Computed values

crystal; system; theory; remark; Hf 4f7/2 XPS peak position on a binding-energy scale zeroed at the adsorbate-free surface's vacuum level and calibrated with one measured line [eV]
monoclinic HfO2(-111) hydroxylated to 2.3 bridged and 2.3 terminal OH groups/nm²; "surface Hf atom (bonded to 6 O, and to N of the adsorbate; 1.7 Å below the adsorbate-free surface's top heavy atom) beside the adsorbed product of the step O-Hf(NEtMe)3* + H2O → O-Hf(NEtMe)2(OH)* + HNEtMe (earlier: Hf(NEtMe)4 binds at O-H and loses NEtMe as HNEtMe), adsorbed at an areal density of 0.76/nm²"; PBEsol ΔSCF on r2SCAN+rVV10 geometries; "its lab check passed, but had no case like this; its calibration, in a metal, may not carry over; the product may have lower forms; less sure for a transition metal in a compound"; 21.02